amorphous SiOCN containing 11 atomic percent hydrogen (modeled as Si40O40N18C10H14), one N2 molecule, at one cell's bottleneck, in a ring of 7 Si, 2 N and 5 O atoms, centred 1.76 Å from the nearest atom of the undisturbed glass, closest contact N to O 2.38 Å
functional: r2SCAN on r2SCAN+rVV10 geometries
remark: not checked against measurements; the glass is a bond-switching model; for the intact gas, which may also react with the glass
gas permeation barrier, taken as the maximum insertion energy along the easiest path through the glass with respect to the free gas: 2.38 eV
diffusion activation energy E_D (maximum along the most favourable pathway through the glass, measured from the most stable site): 2.48 eV

the aqueous cleavage of the Ti-N bond of TiF3-NH2 (a cluster model of the oxidised surface of a nitride of Ti) by F⁻, 3 further explicit waters, etchant at 1 mol/L, a path on which the metal first binds the new group
functional: ωB97M-V/SMD//B3LYP-D4
remark: this method missed its lab check; includes the metal's uptake of water; the metal may hold too few waters
electronic energy change on forming the reactant complex from the isolated reactants: -166.5 kJ mol⁻¹
electronic energy change from the separated reactants to the first transition state (forming the Ti-F bond): -137.3 kJ mol⁻¹
ΔE_el of the intermediate vs. separated reactants (scissile bond intact, new non-aqua ligand on the metal): -207.1 kJ mol⁻¹
relative electronic energy of TS2 (Ti-N scission, separated reactants as zero): -154.3 kJ mol⁻¹
ΔE_elec of the product complex vs. separated reactants: -208.5 kJ mol⁻¹

the reaction Ti(CH3)Cl3* → Ti(CH2)Cl3* + H* on Si-terminated C54-TiSi2(111)
functional: harmonic transition-state theory on RPBE//rev-vdW-DF2
decadic logarithm of the forward rate coefficient in s⁻¹ at 200 °C: 1.1
decadic logarithm of the forward rate coefficient in s⁻¹ at 300 °C: 3.1
decadic logarithm of the forward rate coefficient in s⁻¹ at 400 °C: 4.6
log10 of the reverse rate coefficient in s⁻¹ per surface site at 300 °C, for unit coverages of the reacting species: 5.3
log10 of the reactive sticking probability at 300 °C: -16.3

dissociation of Ta(NH3)I4* into Ta(NH2)I4* and H* on N-terminated ε-TaN(10-11)
functional: RPBE//rev-vdW-DF2
remark: this method puts whole depositions too far uphill
Δ_rE for separately adsorbed species: -1.01 eV

CH2C(O)CHC(CH)O adsorbed on Mo(111)
functional: optB88-vdW//rev-vdW-DF2
remark: the same calculation in rev-vdW-DF2 missed its lab check
formation energy relative to CH4(g), H2O(g) and H2(g): 3.15 eV

monoclinic Ga1 In1 O4 Zn1 (space group P2/m, #10), aluminum-vacancy pair (Al_Ga–V_O), with its cations ordered, on the O site with 2 Ga + 2 Zn neighbours at a mean 1.99 Å, net spin 1 μB at charge +1 and 0 μB at charge 0, in a metastable form at charge +1
functional: HSE06
remark: one charge is never the lowest (negative U); the pair isn't bound at some charges; such values missed their lab check
Franck–Condon shift d_FC in charge state +1, from the geometry of charge state 0: 1.26 eV
Huang–Rhys factor in charge state +1, starting from the geometry of charge state 0: 58
effective phonon energy ħΩ in charge state +1, along the +1/0 configuration coordinate: 18 meV
Franck–Condon shift d_FC in charge state 0, from the geometry of charge state +1: 1.07 eV
Huang–Rhys factor in charge state 0, starting from the geometry of charge state +1: 43
effective phonon energy ħΩ in charge state 0, along the +1/0 configuration coordinate: 21 meV

bare, unpassivated (110) GaAs, O atom (bonded to H and C; donating an H bond to O) of intact adsorbed acetylacetone (enol), coverage 0.74 per nm²
functional: HSE06 ΔSCF on r2SCAN+rVV10 geometries
remark: its lab check passed, but had no case like this; less sure, as electrons probably drifted into a level that the hole pulls down
O 1s XPS binding energy referred to the vacuum level of the surface before adsorption and calibrated to a single measured peak: 538.77 eV

free pair of neutral titanium and gold atoms, lowest electronic state found
functional: scalar-relativistic r2SCAN
highest occupied molecular orbital energy at a separation of 2.2 Å: -3.96 eV